DFT results

When tetragonal InYN2 (P4/nmm) is calculated with DFT (PBE), the hole mass (harmonic mean over directions) is 0.730 m_e, the shear modulus (Hill average) is 98.51 GPa, the Young's modulus (Hill average) is 243.6 GPa, the elastic constant C11 is 279.3 GPa and the elastic constant C12 is 57.11 GPa.
We ran PBE+U on BaSrPb2O6 (Imm2) (remark: doubtful) and found that its hole mass (harmonic mean over directions) is 2.046 m_e.
When cubic perovskite barium zirconium oxide (-0.8% uniaxial strain parallel to [110]) is calculated with DFT (PBE) (remark: doubtful), the hole mass (harmonic mean over directions) is 1.249 m_e.
When tetragonal potassium chlorostannate (P4/mnc) (+1.5% uniaxial strain parallel to [001]) is calculated with DFT (LDA) (remark: doubtful), the hole mass (harmonic mean over directions) is 2.068 m_e.
When monoclinic zinc silicon nitride (P2_1/c) (under biaxial strain of -1% in the (001) plane) is calculated with PBE+U (remark: doubtful), the hole mass (harmonic mean over directions) is 1.141 m_e.
We ran DFT (PBE) on CaGaSiH (P3m1) (on the lattice of CaGaGeH) (remark: doubtful: the gap is so narrow that the bands may be inverted) and found that its hole mass (harmonic mean over directions) is 0.268 m_e.
When trigonal ZrSiC2 (P3m1) is calculated with rev-vdW-DF2 (remark: doubtful), the hole mass (harmonic mean over directions) is 1.166 m_e.
We ran rev-vdW-DF2 on trigonal MoWS3Se (P3m1) (under biaxial strain of -1% in the (0001) plane) and found that its hole mass (harmonic mean over directions) is 0.861 m_e, its energy relative to the unstrained cell is 3.356 meV/atom and its mean in-plane stress, positive in tension is -2.766 GPa.